At the r2SCAN level, a (114)-oriented surface of orthorhombic Sr3Au4Sn4 (space group Immm) (Au-terminated, with Au and Sn beneath) shows a WF of 3.59 eV.

According to r2SCAN, the (10-10) surface of Y10RhAl3 (space group P63/mmc) (ending in Y over 2 Al) has a WF of 3.38 eV.